B2 YSb | HSEsol | average DOS within approximately ±0.2 eV of the Fermi level 0.511 states/eV per atom
K2O in Pnma | PET-OMAD-S (machine-learned potential) | GH 12.36 GPa | polycrystalline Young's modulus (Hill) 31.86 GPa | polycrystalline Poisson's ratio ν (Hill average) 0.289 | longitudinal wave speed cL in a polycrystal 3.959 km s⁻¹ | speed of sound (shear waves, polycrystal) 2.158 km s⁻¹ | Debye temperature from elastic constants 265.6 K
W3Ag2Ni in P4/mmm, on the lattice of W3Ir2Ni | DFT-HSE06 | bulk modulus 302 GPa
ordered HgSe0.5Te0.5 in I212121 | M06-SX (remark: doubtful: it includes the strain energy of another functional's geometry) | configurational energy (I-42m ordering taken as zero) -1.898 meV per atom
Pb6IrO in P-31m | DFT-HSE06 | average DOS within approximately ±0.2 eV of the Fermi level 0.453 states/eV per atom | elastic stiffness coefficient c11 66.10 GPa | elastic stiffness coefficient c12 42.77 GPa | elastic stiffness coefficient c13 25.30 GPa | elastic stiffness coefficient c33 68.95 GPa | elastic stiffness coefficient c44 -1.60 GPa
In5SbS4Te5 in P3m1 | GAM | average DOS within approximately ±0.4 eV of the Fermi level 0.218 states/eV per atom
calcium bismuth oxide (Ca7Bi3O2) in I4/mmm, +1.6% biaxial strain in the (001) plane | HSEsol | theoretical bandgap 0.00 eV
C5H4N2O3Se2 in P-1 | revPBE0 | theoretical lowest direct band-gap energy E_dir 4.078 eV
LiBa2O6Br in Fm-3m | DFT (LDA) | GH 62.14 GPa | polycrystalline Young's modulus (Hill) 156.3 GPa | elastic stiffness coefficient c11 160.0 GPa | elastic stiffness coefficient c12 81.34 GPa | elastic stiffness coefficient c44 84.47 GPa
La2AgSb2O in C2/m | DFT-PBEsol | crystal density 7.245 g/cc | average nearest-neighbor distance 2.582 Å | unit-cell parameter a 15.92 Å | b-axis length 4.452 Å | lattice constant c 11.51 Å | conventional-cell β 133.5 °
ZrGaNi6 intermetallic in P4/mmm | DFT-r2SCAN | crystal density 8.924 g/cc | average nearest-neighbor distance 2.517 Å | unit-cell parameter a 5.141 Å | lattice constant c 3.612 Å | avg. NN distance at the Ga site (12 neighbors) 2.535 Å
V2PdAuNi8 intermetallic in P-4m2 | MACE-MPA-0 (machine-learned potential) (remark: without LO-TO splitting) | highest phonon wavenumber at q = 0 (without LO–TO splitting) 390 1/cm